{"compound": "cubic spinel CuIn5S8", "system": "absolute temperature 300 K", "method": "DFT (r2SCAN)", "frequency below which heat is carried (50%) [cm-1]": 36, "frequency below which heat is carried (90%) [cm-1]": 95}